{"compound": "orthorhombic Be₂AsN₃", "space_group": "Imm2", "method": "HSE06", "calculated least direct gap [eV]": 3.96}